Within PBEsol on r2SCAN geometries, substitutional aluminum on an tantalum site in a-Ir$_{45}$Ta$_{55}$ (mean across local environments, one per site) (remark: not checked against measurements; a learned potential made the glass; only 2 sites gave a value; sites were chosen for an easy hop of the host's atom) is found to have a binding energy with an adjacent tantalum vacancy, positive when binding is favorable of -0.22 eV and a jump barrier into an adjacent tantalum vacancy of 0.19 eV. A C atom (bonded to 3 H and Si; one of 3 alike) of intact adsorbed SiMe3(OMe) on amorphous HfO2 with 6.7 OH per nm² (coverage 0.84 per nm²) was studied in PBEsol ΔSCF on r2SCAN+rVV10 geometries (remark: its lab check passed, but had no case like this; one small patch, and a learned potential made the glass), where its C 1s core-electron binding energy (CEBE) from the adsorbate-free substrate's vacuum level on a scale anchored to one measured line equals 288.96 eV. Within GGA-PBEsol, cerium-doped ZrO$_2$ in the polar Pca2_1 phase, Ce on 6.25% of cation sites ((111)-oriented film at -1% epitaxial strain, biaxial, one Zr$_{30}$Ce$_2$O$_{64}$ special quasirandom structure, uniform switching through the Pbcm phase, oxygen ions passing through the cation planes) (remark: the same calculation in r2SCAN+rVV10 missed its lab check; real films switch at far lower fields) is found to have an E$_c$,int from the path's maximum slope, forward direction of 13.9 MV/cm and a backward-switching intrinsic E$_c$, from the steepest gradient of the energy–polarization path of 13.6 MV/cm. Within CCSD(T)//ωB97X-D3(BJ), the gas-phase EI fragmentation pathway FeOCl$_2$ + e⁻ → FeCl$_2$ + O⁺ + 2e⁻ (remark: not checked against measurements; a large triples correction) is found to have a 0 K thermochemical limit for the reaction of 15.92 eV. one Cu atom dissolved in the fluorosilicate dielectric (SiOF) with 7% F (q = 0, cell-to-cell mean) was studied in r2SCAN+rVV10 on r2SCAN geometries (remark: not checked against measurements; the glass is a bond-switching model), where its barrier to diffuse 10 Å from its lowest-energy site equals 0.38 eV. Within r2SCAN+rVV10, the reaction Si-O + HF → Si-F + H-O of one molecule with one Si-O bond in organosilicate glass (SiCOH) with one methyl group to each Si (modelled as Si22C22O33H66) (at one 1.63 Å bond picked for a low product, with the attacked Si bonded to 3 O and 1 C, and the leaving O to 2 Si at an angle of 135° to the bond) (remark: barely checked against measurements; the glass is a bond-switching model; probably about 0.2 eV too low, to judge by coupled cluster on molecules) is found to have a transition-state energy relative to the gas-phase molecule and pristine glass of 0.65 eV and an activation energy relative to the molecule's lowest-energy state next to the bond of 0.92 eV. gaseous AlF3(CO) (name: carbonyltrifluoroaluminium) was studied in r2SCAN-D4//ωB97X-D3(BJ) (remark: not checked against measurements), where its ionisation energy (vertical) equals 13.06 eV, its vertical electron affinity equals 0.39 eV, its adiabatic electron affinity (AEA) equals 1.50 eV and its anion VDE equals 2.61 eV. The reaction Si-N + H2 → Si-H + H-N of one molecule with one Si-N bond in amorphous silicon nitride with 20 at.% incorporated H (SiN:H, simulated as Si$_{44}$N$_{62}$H$_{26}$) (breaking one 1.75 Å bond, chosen for its low saddle-point energy, between an attacked Si with 4 N ligands and a leaving N linking 3 Si at 116° and 133° to the bond) was studied in r2SCAN+rVV10 (remark: this method missed its lab check on reaction energies; the glass is a bond-switching model; the attacked bond doesn't fully break), where its ΔE$_{rxn}$ (vs. free molecule + empty glass, negative = favourable) equals -0.33 eV.